Relaxed structures from a DFT study of an ordered monolayer of the alkyne C8H6 (R-C≡CH → RCC* + ½ H2, R = phenyl) on bare Ag(111)

They can include metastable forms, forms that only their symmetry keeps from distorting, and reference structures, such as a clean host or a free molecule. Many lattices were held, and may come from another functional. Learned potentials proposed many of the starting structures, and made any amorphous part.

A slab (24 Ag, 16 C and 10 H atoms), relaxed in rev-vdW-DF2 with the first 12 atoms held:
50
Lattice="-8.6477 0 0 0 -4.9927 0 0 0 36" pbc="T T F"
Ag -5.765 -3.328 1
Ag -2.882 -3.328 1
Ag 0 -3.328 1
Ag -7.206 -0.832 1
Ag -4.324 -0.832 1
Ag -1.441 -0.832 1
Ag -7.206 -4.161 3.354
Ag -4.324 -4.161 3.354
Ag -1.441 -4.161 3.354
Ag -5.765 -1.664 3.354
Ag -2.883 -1.664 3.354
Ag 0 -1.664 3.354
Ag -8.633 -4.989 5.717
Ag -5.767 -4.975 5.683
Ag -2.898 -4.989 5.724
Ag -1.443 -2.484 5.709
Ag -7.223 -2.494 5.764
Ag -4.31 -2.486 5.757
Ag -1.435 -0.839 8.046
Ag -8.623 -3.289 8.128
Ag -5.76 -3.299 8.073
Ag -2.902 -3.271 8.114
Ag -7.214 -0.835 8.105
Ag -4.315 -0.818 8.117
C -1.386 -4.096 9.601
C -5.707 -0.029 9.634
C -1.692 -4.612 10.695
C -6.016 -4.508 10.727
H -3.267 -1.767 10.939
H -7.583 -2.357 10.966
C -6.416 -3.903 11.945
C -7.254 -2.765 11.926
C -2.932 -1.36 11.897
C -2.091 -0.224 11.913
H -3.989 -2.82 13.067
C -7.658 -2.175 13.119
C -3.335 -1.947 13.092
H -8.31 -1.3 13.091
C -1.666 -4.696 13.155
C -5.994 -4.422 13.189
H -1.014 -3.822 13.17
H -5.343 -0.304 13.206
C -7.236 -2.697 14.347
C -2.909 -1.425 14.318
C -2.075 -0.304 14.344
C -6.403 -3.819 14.376
H -1.735 -4.882 15.298
H -6.067 -4.233 15.331
H -7.557 -2.221 15.278
H -3.228 -1.899 15.251

A slab (24 Ag, 16 C and 10 H atoms), relaxed in rev-vdW-DF2 with the first 12 atoms held:
50
Lattice="-1.4413 7.4891 0 -5.7651 0 0 0 0 36" pbc="T T F"
Ag -5.765 1.664 1
Ag -2.882 1.664 1
Ag -4.324 4.161 1
Ag -1.441 4.161 1
Ag -5.765 6.657 1
Ag -2.882 6.657 1
Ag -4.324 0.832 3.354
Ag -1.441 0.832 3.354
Ag -5.765 3.329 3.354
Ag -2.883 3.329 3.354
Ag -4.324 5.825 3.354
Ag -1.441 5.825 3.354
Ag -2.867 0.028 5.678
Ag -4.294 2.524 5.712
Ag -1.419 2.519 5.709
Ag -5.739 5.031 5.704
Ag -5.747 0.043 5.772
Ag -2.869 5.024 5.774
Ag -2.822 1.696 8.05
Ag -5.712 1.671 8.117
Ag -4.272 4.181 8.116
Ag -1.444 4.219 8.078
Ag -5.756 6.666 8.086
Ag -2.855 6.671 8.142
C -2.838 0.055 9.613
C -5.673 3.316 9.615
C -6.203 3.575 10.715
C -3.159 0.203 10.807
H -2.84 4.715 11.051
H -6.952 7.045 11.932
C -1.047 3.885 11.955
C -2.324 4.492 11.991
C -3.511 0.361 12.168
C -6.224 7.451 12.638
H -1.606 1.22 12.718
C -2.581 0.896 13.084
H -5.175 3.111 13.144
C -6.154 3.595 13.171
C -2.914 4.806 13.213
H -3.894 5.288 13.229
C -5.092 0.076 13.991
H -1.748 7.242 14.343
C -2.904 1.005 14.433
C -0.991 3.915 14.384
C -2.253 4.517 14.41
C -4.156 0.59 14.894
H -2.172 1.423 15.128
H -6.234 3.69 15.319
H -2.723 4.768 15.365
H -4.406 0.668 15.955

A slab (24 Ag, 16 C and 10 H atoms), relaxed in rev-vdW-DF2 with the first 12 atoms held:
50
Lattice="-8.6477 0 0 0 -4.9927 0 0 0 36" pbc="T T F"
Ag -5.765 -3.328 1
Ag -2.882 -3.328 1
Ag 0 -3.328 1
Ag -7.206 -0.832 1
Ag -4.324 -0.832 1
Ag -1.441 -0.832 1
Ag -7.206 -4.161 3.354
Ag -4.324 -4.161 3.354
Ag -1.441 -4.161 3.354
Ag -5.765 -1.664 3.354
Ag -2.883 -1.664 3.354
Ag 0 -1.664 3.354
Ag -0.001 -4.966 5.72
Ag -7.189 -2.498 5.716
Ag -4.324 -2.468 5.719
Ag -1.464 -2.5 5.73
Ag -5.787 -0.004 5.73
Ag -2.864 -0.002 5.718
Ag -8.643 -3.337 8.085
Ag -5.787 -3.287 8.077
Ag -2.855 -3.296 8.098
Ag -7.178 -0.796 8.098
Ag -4.313 -0.837 8.09
Ag -1.462 -0.797 8.083
C -4.294 -4.118 9.585
C -8.592 -1.643 9.585
C -4.552 -4.149 10.803
C -0.219 -1.668 10.8
H -6.233 -0.865 11.994
H -1.917 -0.019 12.047
C -4.873 -4.18 12.181
C -0.544 -1.692 12.177
H -7.9 -3.374 12.627
H -3.59 -2.506 12.686
C -1.461 -0.757 12.712
C -5.783 -0.145 12.683
C -8.606 -2.648 13.037
C -4.292 -3.25 13.072
C -6.099 -0.164 14.039
C -1.772 -0.781 14.068
C -4.617 -3.281 14.425
C -0.281 -2.661 14.391
H -6.806 -0.908 14.412
H -2.483 -0.052 14.465
C -5.518 -4.232 14.913
C -1.185 -1.73 14.911
H -8.474 -3.412 15.041
H -4.165 -2.55 15.1
H -5.77 -4.253 15.977
H -1.437 -1.746 15.975

A slab (28 Ag, 16 C and 10 H atoms), relaxed in rev-vdW-DF2 with the first 14 atoms held:
54
Lattice="-10.089 -2.4964 0 0 -4.9927 0 0 0 36" pbc="T T F"
Ag -7.206 -5.825 1
Ag -4.324 -5.825 1
Ag -8.648 -3.328 1
Ag -5.765 -3.328 1
Ag -2.882 -3.328 1
Ag 0 -3.328 1
Ag -1.441 -0.832 1
Ag -8.648 -6.657 3.354
Ag -7.206 -4.161 3.354
Ag -4.324 -4.161 3.354
Ag -1.441 -4.161 3.354
Ag -5.765 -1.664 3.354
Ag -2.883 -1.664 3.354
Ag 0 -1.664 3.354
Ag -5.792 -4.992 5.718
Ag -2.924 -5.017 5.748
Ag -0.031 -4.997 5.699
Ag -7.223 -2.5 5.703
Ag -4.333 -2.518 5.721
Ag -1.456 -2.482 5.722
Ag -8.679 -5.039 5.779
Ag -5.792 -3.373 8.038
Ag -8.675 -3.34 8.037
Ag -7.268 -5.818 8.143
Ag -4.32 -5.799 8.123
Ag -2.914 -3.303 8.087
Ag -1.446 -0.851 8.1
Ag -10.077 -5.815 8.188
C -1.457 -4.093 9.645
C -5.613 -1.621 9.655
C -6.195 -2.308 10.521
C -1.763 -4.435 10.804
H -8.848 -2.395 10.938
H -3.405 -1.485 11.309
C -8.283 -3.114 11.539
C -6.873 -3.138 11.454
C -2.158 -4.882 12.089
C -6.151 -4.057 12.244
H -5.063 -4.103 12.155
C -3.036 -0.992 12.213
H -10.037 -3.993 12.415
C -8.945 -4.009 12.377
C -6.825 -4.934 13.089
C -8.221 -4.919 13.153
H -1.018 -3.394 13.169
C -1.688 -4.249 13.261
C -3.433 -1.43 13.472
H -4.113 -2.281 13.556
H -6.256 -5.654 13.681
H -8.743 -5.63 13.798
C -2.086 -4.704 14.514
C -2.962 -0.795 14.626
H -1.717 -4.201 15.412
H -3.274 -1.149 15.611

A slab (28 Ag, 16 C and 10 H atoms), relaxed in rev-vdW-DF2 with the first 14 atoms held:
54
Lattice="-10.089 -2.4964 0 0 -4.9927 0 0 0 36" pbc="T T F"
Ag -7.206 -5.825 1
Ag -4.324 -5.825 1
Ag -8.648 -3.328 1
Ag -5.765 -3.328 1
Ag -2.882 -3.328 1
Ag 0 -3.328 1
Ag -1.441 -0.832 1
Ag -8.648 -6.657 3.354
Ag -7.206 -4.161 3.354
Ag -4.324 -4.161 3.354
Ag -1.441 -4.161 3.354
Ag -5.765 -1.664 3.354
Ag -2.883 -1.664 3.354
Ag 0 -1.664 3.354
Ag -8.666 -4.997 5.689
Ag -5.784 -5.014 5.742
Ag -2.906 -4.994 5.721
Ag -7.253 -2.491 5.747
Ag -4.338 -2.504 5.698
Ag -1.456 -2.517 5.703
Ag -0.023 -0.037 5.78
Ag -5.779 -3.311 8.044
Ag -7.202 -5.84 8.149
Ag -4.394 -5.788 8.105
Ag -2.901 -3.353 8.06
Ag -0.031 -3.379 8.053
Ag -1.438 -0.824 8.132
Ag -8.635 -3.357 8.161
C -2.794 -1.596 9.63
C -8.685 -4.992 9.665
C -3.484 -1.981 10.596
C -9.109 -5.51 10.719
H -0.645 -5.141 10.817
H -6.132 -1.625 10.974
C -4.271 -2.524 11.644
C -5.663 -2.291 11.704
C -0.349 -4.769 11.802
C -9.585 -6.142 11.895
H -2.601 -3.565 12.543
C -3.673 -3.373 12.6
C -6.43 -2.918 12.683
H -7.507 -2.741 12.709
H -1.481 -1.265 12.859
C -0.816 -0.403 12.953
C -9.22 -5.67 13.175
H -8.561 -4.805 13.25
C -4.45 -3.987 13.577
C -5.83 -3.766 13.619
C -0.449 -4.919 14.216
C -9.695 -6.304 14.32
H -3.977 -4.657 14.299
H -6.437 -4.263 14.38
H -0.819 -0.423 15.116
H -9.406 -5.926 15.304

A slab (28 Ag, 16 C and 10 H atoms), relaxed in rev-vdW-DF2 with the first 14 atoms held:
54
Lattice="-5.7651 -4.9927 0 1.4413 -7.4891 0 0 0 36" pbc="T T F"
Ag -4.324 -10.818 1
Ag -2.882 -8.321 1
Ag 0 -8.321 1
Ag -4.324 -5.825 1
Ag -1.441 -5.825 1
Ag -2.882 -3.328 1
Ag 0 -3.328 1
Ag -4.324 -9.153 3.354
Ag -1.441 -9.153 3.354
Ag -2.883 -6.657 3.354
Ag 0 -6.657 3.354
Ag -4.324 -4.161 3.354
Ag -1.441 -4.161 3.354
Ag 0 -1.664 3.354
Ag -2.904 -9.96 5.691
Ag -4.325 -7.492 5.721
Ag -1.44 -7.494 5.723
Ag 1.404 -7.498 5.711
Ag -2.908 -5.005 5.705
Ag -0.039 -4.957 5.732
Ag -1.45 -2.47 5.715
Ag -4.342 -10.795 8.005
Ag -4.323 -5.789 8.04
Ag -2.921 -3.35 7.991
Ag -2.914 -8.357 8.113
Ag -1.452 -5.795 8.066
Ag -0.034 -3.357 8.142
Ag -0.046 -8.337 8.199
C -1.646 -7.493 9.675
C 0.133 -1.839 9.677
H -3.544 -4.029 10.464
C -5.298 -6.05 10.592
C -1.481 -6.817 10.709
H 0.081 -4.656 10.856
C -4.065 -4.091 11.426
C -4.998 -5.132 11.633
C -0.416 -4.9 11.799
C -1.267 -6.025 11.866
H -1.646 -9.844 12.23
C -2.361 -10.649 12.425
C -5.647 -5.219 12.885
C -0.214 -4.107 12.923
H 0.452 -3.243 12.85
H -0.622 -1.013 13.047
H -2.58 -7.19 13.133
C -1.908 -6.329 13.086
C -3.005 -10.752 13.66
C -3.921 -11.785 13.886
C -0.854 -4.413 14.127
C -1.7 -5.524 14.203
H -2.796 -10.025 14.449
H -4.44 -11.854 14.844
H -0.698 -3.783 15.007
H -2.214 -5.758 15.138

A slab (16 Ag, 8 C and 5 H atoms), relaxed in rev-vdW-DF2 with the first 8 atoms held:
29
Lattice="-5.7651 0 0 0 -4.9927 0 0 0 36" pbc="T T F"
Ag -2.882 -3.328 1
Ag 0 -3.328 1
Ag -4.324 -0.832 1
Ag -1.441 -0.832 1
Ag -4.324 -4.161 3.354
Ag -1.441 -4.161 3.354
Ag -2.883 -1.664 3.354
Ag 0 -1.664 3.354
Ag 0 -4.965 5.734
Ag -4.332 -2.478 5.7
Ag -1.428 -2.475 5.7
Ag -2.892 -0.028 5.782
Ag -5.749 -3.323 8.047
Ag -2.872 -3.296 7.996
Ag -4.299 -0.785 8.194
Ag -1.463 -0.784 8.15
C -5.676 -1.585 9.703
H -2.773 -3.477 10.564
C -0.366 -2.298 10.622
C -2.147 -3.799 11.404
C -0.879 -3.204 11.589
H -3.554 -0.29 12.07
C -2.588 -4.804 12.259
C -0.1 -3.598 12.696
H -4.888 -3.135 12.85
C -1.794 -0.215 13.337
C -0.56 -4.59 13.559
H -2.133 -1.017 13.997
H -5.702 -4.9 14.402

A slab (16 Ag, 8 C and 5 H atoms), relaxed in rev-vdW-DF2 with the first 8 atoms held:
29
Lattice="2.8826 4.9927 0 -2.8826 4.9927 0 0 0 36" pbc="T T F"
Ag 0 1.664 1
Ag -1.441 4.161 1
Ag 1.441 4.161 1
Ag 0 6.657 1
Ag 0 3.329 3.354
Ag -1.441 5.825 3.354
Ag 1.441 5.825 3.354
Ag 0 8.321 3.354
Ag -2.871 4.999 5.679
Ag -0.001 4.999 5.677
Ag -1.436 7.481 5.677
Ag 1.435 7.493 5.77
Ag 1.468 4.157 7.962
Ag -0.021 1.691 8.057
Ag -1.417 4.147 8.099
Ag 0.039 6.666 8.126
C -1.354 5.851 9.618
C -2.062 5.911 10.645
H 1.38 7.216 10.901
C -0.003 0.94 11.799
C 1.666 6.657 11.796
C 0.835 6.638 12.912
H -0.108 7.189 12.888
H -1.588 4.643 12.957
C -2.523 5.206 12.955
C 2.405 5.2 14.067
C 1.199 5.911 14.05
H 0.54 5.895 14.921
H -0.192 9.62 14.953

A slab (16 Ag, 8 C and 5 H atoms), relaxed in rev-vdW-DF2 with the first 8 atoms held:
29
Lattice="-5.7651 0 0 0 -4.9927 0 0 0 36" pbc="T T F"
Ag -2.882 -3.328 1
Ag 0 -3.328 1
Ag -4.324 -0.832 1
Ag -1.441 -0.832 1
Ag -4.324 -4.161 3.354
Ag -1.441 -4.161 3.354
Ag -2.883 -1.664 3.354
Ag 0 -1.664 3.354
Ag -2.872 -4.979 5.708
Ag -0.01 -4.976 5.701
Ag -4.34 -2.516 5.755
Ag -1.438 -2.456 5.751
Ag -4.315 -0.829 8.017
Ag -2.929 -3.288 8.077
Ag -1.421 -0.83 8.129
Ag -5.742 -3.314 8.158
C -1.398 -4.185 9.659
C -2.069 -3.791 10.635
H -4.444 -4.785 11.334
C -2.867 -3.347 11.722
C -4.112 -3.964 11.975
H -1.502 -1.775 12.32
C -2.451 -2.271 12.537
C -4.909 -3.523 13.027
H -0.107 -4.004 13.21
C -3.258 -1.841 13.587
C -4.485 -2.465 13.838
H -2.938 -0.998 14.205
H -5.117 -2.119 14.659
